Calculated properties

monoclinic Al2CoS4 (P21/m)
functional: r2SCAN+rVV10
ρ: 2.97 g cm⁻³
cohesive energy of the solid: 4.58 eV atom⁻¹

monoclinic HfLaO (P21/m)
functional: DFT (r2SCAN)
ρ: 9.72 g cm⁻³
energy relative to competing phases: 36 meV per atom
cohesive energy of the solid: 6.39 eV atom⁻¹
total density of states (TDOS) at EF: 0.52 per eV per atom

monoclinic Nb2S3 (P21/m)
functional: r2SCAN+rVV10
ρ: 5.23 g cm⁻³
cohesive energy of the solid: 5.84 eV atom⁻¹
total density of states (TDOS) at EF: 0.477 per eV per atom
experiment: Nb2S3 (phase not stated): density = 5.9 g/cm³ (pycnometry)

orthorhombic Ir11Ru (Cmmm)
functional: DFT (r2SCAN)
ρ: 21.68 g cm⁻³
energy relative to competing phases: 6 meV per atom
cohesive energy of the solid: 7.07 eV atom⁻¹
total density of states (TDOS) at EF: 0.77 per eV per atom

monoclinic Al2CO5 (P2)
functional: r2SCAN+rVV10
ρ: 2.92 g cm⁻³
energy relative to competing phases: 64 meV per atom
cohesive energy of the solid: 6.24 eV atom⁻¹

monoclinic ZrPrCl7 (P21)
functional: r2SCAN+rVV10
ρ: 3.24 g cm⁻³
energy relative to competing phases: 80 meV per atom

tetragonal MnMo2B2 (P4/mbm)
functional: r2SCAN+rVV10
ρ: 8.41 g cm⁻³
energy relative to competing phases: -62 meV per atom
cohesive energy of the solid: 6.13 eV atom⁻¹
total density of states (TDOS) at EF: 0.33 per eV per atom

trigonal WVMnTe6 (P3m1)
functional: DFT (r2SCAN)
ρ: 7.01 g cm⁻³
energy relative to competing phases: 78 meV per atom
cohesive energy of the solid: 3.55 eV atom⁻¹
total density of states (TDOS) at EF: 0.16 per eV per atom

orthorhombic GeIr2O7 (Pnma)
functional: r2SCAN+rVV10
ρ: 8.58 g cm⁻³
energy relative to competing phases: 148 meV per atom
cohesive energy of the solid: 4.94 eV atom⁻¹
total density of states (TDOS) at EF: 0.47 per eV per atom

monoclinic Rh3CrO6 (P2/c)
functional: r2SCAN+U
ρ: 7.46 g cm⁻³
energy relative to competing phases: 10 meV per atom

Cs4Mn3(AsF6)F9 (P4/nmm)
functional: r2SCAN+U
ρ: 4.44 g cm⁻³
energy relative to competing phases: 44 meV per atom

hexagonal AlMn3B (P63/mmc)
functional: DFT (r2SCAN)
ρ: 5.43 g cm⁻³
energy relative to competing phases: 149 meV per atom
cohesive energy of the solid: 4.07 eV atom⁻¹
total density of states (TDOS) at EF: 0.50 per eV per atom

orthorhombic HfYGe2N5 (Cmcm)
functional: DFT (r2SCAN)
ρ: 7.76 g cm⁻³
energy relative to competing phases: 229 meV per atom
cohesive energy of the solid: 5.47 eV atom⁻¹

hexagonal Nb3N (P6322)
functional: DFT (r2SCAN)
ρ: 8.10 g cm⁻³
cohesive energy of the solid: 6.75 eV atom⁻¹
total density of states (TDOS) at EF: 0.715 per eV per atom

Hf2Ta2HgSi (F222)
functional: DFT (r2SCAN)
ρ: 14.05 g cm⁻³
energy relative to competing phases: 219 meV per atom
cohesive energy of the solid: 5.82 eV atom⁻¹
total density of states (TDOS) at EF: 0.32 per eV per atom

tetragonal Al5MnTi2 (P4/mmm)
functional: DFT (PBEsol)
ρ: 4.04 g cm⁻³
energy relative to competing phases: 6 meV per atom
total density of states (TDOS) at EF: 0.34 per eV per atom

orthorhombic Ta4Si (Fmmm)
functional: DFT (r2SCAN)
ρ: 14.62 g cm⁻³
energy relative to competing phases: 129 meV per atom
cohesive energy of the solid: 7.56 eV atom⁻¹
total density of states (TDOS) at EF: 0.77 per eV per atom

orthorhombic InLaSe3 (Pnma)
functional: r2SCAN+rVV10
ρ: 6.18 g cm⁻³
energy relative to competing phases: 30 meV per atom
experiment: InLaSe3 (hexagonal): density = 5.78 g/cm³ (directly measured density, not X-ray)

orthorhombic BiMg3As2P (Pnma)
functional: r2SCAN+rVV10
ρ: 4.41 g cm⁻³
energy relative to competing phases: 105 meV per atom
cohesive energy of the solid: 3.00 eV atom⁻¹

monoclinic ZrGa2O5 (C2/c)
functional: DFT (r2SCAN)
ρ: 5.85 g cm⁻³
energy relative to competing phases: 127 meV per atom
cohesive energy of the solid: 5.78 eV atom⁻¹

RhSiSb (R-3m)
functional: r2SCAN+rVV10
ρ: 7.56 g cm⁻³
energy relative to competing phases: 164 meV per atom
cohesive energy of the solid: 4.89 eV atom⁻¹
total density of states (TDOS) at EF: 0.36 per eV per atom

tetragonal Fe6Sr4PoO12Te (I4mm)
functional: DFT (r2SCAN)
ρ: 4.26 g cm⁻³
energy relative to competing phases: 34 meV per atom
cohesive energy of the solid: 5.09 eV atom⁻¹

monoclinic MoCu4O5 (Cm), no spin
functional: DFT (r2SCAN)
ρ: 5.38 g cm⁻³
cohesive energy of the solid: 4.65 eV atom⁻¹

Ni4Mo11N16 (P3m1)
functional: DFT (r2SCAN)
ρ: 8.20 g cm⁻³
cohesive energy of the solid: 5.50 eV atom⁻¹
total density of states (TDOS) at EF: 0.21 per eV per atom